{"formula": "Sn3Si5", "sg": "R3m", "xc": "PBEsol", "formation energy from the elements [eV/atom]": 0.18}
{"formula": "Sc4In3GaO12", "sg": "P-1", "xc": "HSE06", "remark": "doubtful: it includes the strain energy of another functional's geometry", "formation energy from the elements [eV/atom]": -2.63}
{"formula": "MAX-phase Ti₂AlN", "xc": "PBEsol", "formation energy from the elements [eV/atom]": -1.29}
{"formula": "LaGa₆", "sg": "P4/mmm, tetragonal", "xc": "r2SCAN", "formation energy from the elements [eV/atom]": -0.41}
{"formula": "Cu3RhAl4", "sg": "Cmmm", "xc": "BEEF-vdW", "formation energy from the elements [eV/atom]": -0.43}
{"formula": "MoNb2N3", "sg": "Cm", "xc": "r2SCAN", "formation energy from the elements [eV/atom]": -1.04}
{"formula": "Mg₂Al₂S₂Se₃", "sg": "P-3m1, trigonal", "xc": "PET-MAD-S 1.6+D3(BJ) (machine-learned potential)", "formation energy from the elements [eV/atom]": -1.37}
{"formula": "Sc₂GaAl₂N₅", "sg": "I-4m2, tetragonal", "xc": "PBEsol", "formation energy from the elements [eV/atom]": -1.29}